Computed values

We ran DFT-PBE on the (110) surface of InZrCN [P4/mmm] (7.0 Å film) and found that its mean nearest-neighbour distance is 2.246 angstrom, its z_max − z_min of the slab's atomic positions is 4.852 angstrom and its smallest interatomic separation is 2.172 angstrom.
We ran PW91 on PtPd3Ni2Si3 [Amm2] and found that its DOS within ~0.2 eV of EF is 0.218 states/eV per atom.
When NbW2Mo [P2/m] (under +1% of biaxial strain in the (001) plane (on the ordered crystal's own axes)) is calculated with DFT (LDA), the DOS within ~0.4 eV of EF is 0.459 states/eV per atom.
When a (110) slab of RuNiSi2 (about 8 Å thick) is calculated with DFT-PBEsol, the DOS within ~0.2 eV of EF is 0.567 states/eV per atom.
When a sheet of TaWS3Se [C2/m] (1 layer) is calculated with rev-vdW-DF2 (remark: doubtful: it includes the strain energy of another functional's geometry), the enthalpy of formation is -0.93 eV/atom.
When a 2D form of In6Te3SeS2 is calculated with DFT-r2SCAN (remark: doubtful), the electron affinity (EA) is 4.08 eV.
We ran CHGNet 0.3.0+D3(BJ) (machine-learned potential) on chalcopyrite MgSiAs2 [I-42d] and found that its volume per atom is 22.9 Å³ per atom.
When monoclinic GaAlO3 [C2/m] is calculated with DFT-PBEsol, the volume per atom is 9.9 Å³ per atom.
When a 2D form of GeSb2Se2Te2 [R3m] (1 layer) is calculated with DFT-r2SCAN (remark: doubtful: it includes the strain energy of another functional's geometry), the enthalpy of formation is -0.11 eV/atom.
We ran DFT-PBE on the (11-20) surface of NiTeSe [P3m1] (3.7 Å film) and found that its ionization potential (IP) is 4.31 eV.
We ran rev-vdW-DF2 on a 2D form of MoPI [P63mc] (2 layers) (remark: doubtful) and found that its workfunction is 3.59 eV.
We ran optB88-vdW on a (0001) film of Fe (about 10 Å thick, with Co for the outermost Fe) (remark: doubtful) and found that its DOS within ~0.2 eV of EF is 1.144 states/eV per atom, its spin polarization P close to the Fermi level is 1.43 % and its maximum spin magnetic moment on a single atom is 1.446 μ_B.